| Crystal | Symmetry | Case | Theory | Theoretical band gap [eV] |
|---|---|---|---|---|
| In₂As₂STe₅ | R3m | in the Bi₂As₂STe₅ lattice | HSE06 | 0.65 |